Simulation summary

1. BAs [F-43m], Sb on B's site at the coherent twin boundary on (111), a rotation twin, charge 0: PBEsol on rescaled r2SCAN geometries (VASP) (remark: not checked against measurements) segregation energy at the site closest to the fault plane (negative = bound) 0.006 eV, segregation energy at the lowest-energy site near the fault (negative = bound) -0.364 eV
2. amorphous In-Ga-Zn-O (In:Ga:Zn = 5:1:6), O atom (bonded to 1 In, 1 Ga and 2 Zn; 2.87 Å from the defect) at interstitial H (charge -1; as H on metal; nearest metals In at 1.9 Å, In at 2.1 Å, Zn at 2.7 Å, Zn at 2.9 Å and In at 3.1 Å): r2SCAN (remark: such values missed their lab check; a learned potential made the glass; usually not the lowest form at this charge) ¹⁷O NMR quadrupolar coupling parameter C_Q -2.11 MHz, electric field gradient asymmetry parameter 0.27